Calculated properties

r²SCAN+rVV10 predicts that intermetallic Ta5WMn4 (P4/mmm) (3 GPa) has an electronic density of states near the Fermi level (within about 0.2 eV) of 0.461 states/eV per atom.
PBEsol+D3(BJ) gives PbHg2Te3 (P-3m1) an electronic density of states near the Fermi level (within about 0.2 eV) of 0.338 states/eV per atom.
BLYP predicts that intermetallic Ta9Cu (Cmmm) has an electronic density of states near the Fermi level (within about 0.2 eV) of 1.220 states/eV per atom.
HSEsol gives Sc2SbTe (Pmmn) an electronic density of states near the Fermi level (within about 0.2 eV) of 0.378 states/eV per atom.
hybrid DFT (HSE06) gives strontium platinum germanide (Sr2PtGe) (R3m) an electronic density of states near the Fermi level (within about 0.2 eV) of 0.567 states/eV per atom, a G_Hill of 10.31 GPa, an isotropic Young's modulus in the Voigt–Reuss–Hill (VRH) scheme of 26.82 GPa, a C11 of 74.84 GPa, a C12 of 25.19 GPa and a C13 of 5.00 GPa.
TM predicts that intermetallic BaPdSn2 (Cmcm) has an electronic density of states near the Fermi level (within about 0.2 eV) of 0.541 states/eV per atom.
DFT (r2SCAN) predicts that iridium antimonide (IrSb) (Fm-3m) has an electronic density of states near the Fermi level (within about 0.2 eV) of 0.524 states/eV per atom, an avg. Fermi velocity vF of 7.750 10⁵ m/s and a ΔE (vs. P63/mmc phase) of 404.1 meV atom⁻¹.
LAK gives intermetallic LaCdPb (P6_3mc) an electronic density of states near the Fermi level (within about 0.2 eV) of 0.591 states/eV per atom.